Computed values

A C atom (in C2H7HfO2; bonded to 3 H and O; one of 2 alike) of the adsorbed product of the step O-Hf(OMe)3* → O-HfH(OMe)2* + H2C=O (earlier: Hf(OMe)4 monomer binds at O-H and loses OMe as MeOH) on OH-terminated α-cristobalite SiO$_{2}$(101) bearing 4.9 single Si–OH groups per square nanometer (adsorbed at an areal density of 0.61/nm²) was studied in HSE06 ΔSCF on r²SCAN+rVV10 geometries (remark: its lab check passed, but had no case like this; the product may have lower forms), where its core-level C 1s binding energy (from the vacuum level of the adsorbate-free surface, calibrated to one measured line) equals 291.84 eV.
A C atom (in C4H10Al; bonded to 3 H and C; one of 2 alike) of the adsorbed product of the step O-H* + AlEt3 → O-AlEt2* + C2H6 on hydroxylated monoclinic HfO$_{2}$($\bar{1}$11) surface (2.3 terminal OH/nm², 2.3 bridging OH/nm²) (adsorbed at an areal density of 0.76/nm²) was studied in r²SCAN ΔSCF on r²SCAN+rVV10 geometries (remark: its lab check passed, but had no case like this; the product may have lower forms), where its core-level C 1s binding energy (from the vacuum level of the adsorbate-free surface, calibrated to one measured line) equals 289.53 eV.
A C atom (bonded to H, 2 C and Hf; one of 5 alike) of intact adsorbed HfCp2Me2 on bare (0001)-oriented ruthenium surface (adsorbed at an areal density of 0.99/nm²) was studied in PBEsol ΔSCF on r²SCAN+rVV10 geometries (remark: its lab check passed, but had no case like this; at best metastable, as a reacted form is lower; a charge-transfer final state, so the main line may lie higher), where its core-level C 1s binding energy (from the Fermi level, calibrated to one measured line) equals 285.21 eV.